Simulation summary

zinc-blende gallium antimonide, (110) surface, 8.8 Å film by PBE → surface energy σ 0.4 J m⁻²